DFT results

formula, symmetry, system, theory, remark, result
γ′-AlPt3(311) surface, -, 3.5 Å thick layer, HSE06, "doubtful: the cells may differ in a second way, such as a distortion that only some of them made, so their differences needn't come from the stated change", work function 5.12 eV
BiCsSe2, No. 166, "Sb dopant on a Bi site, 1/7 substitution", r²SCAN, -, calculated widest gap near the Fermi level 1.106 eV; calculated gap between filled and empty levels 1.106 eV
InAuSc(10-10) surface, No. 194, 12.4 Å thick layer, r²SCAN, -, calculated band gap 0.00 eV
Ga7Ni5Sc, No. 44, -, PBEsol, "doubtful: the average over energy may be far from the value at the Fermi level itself, and can even change the other way", density of states within about 0.4 eV of the Fermi level 0.506 states/eV per atom
Al2InScN4, No. 25, "Cd dopant on an Al site (site 1 of 2), 1/8 substitution", PBEsol, -, substitution energy 5.07 eV
SnCdGe2O7, No. 74, "neutral Sn antisite on the Cd site, relative to the pure elements, supercell of 44 atoms", HSE06, -, formation energy 1.46 eV
SnPd7Ge2(100) surface, No. 139, 8.0 Å thick layer, rev-vdW-DF2, doubtful: it includes the strain energy of another functional's geometry, surface energy 1.40 J/m2
BiSc2LiO6, No. 146, -, EV93, -, calculated widest gap near the Fermi level 2.599 eV; calculated gap between filled and empty levels 2.599 eV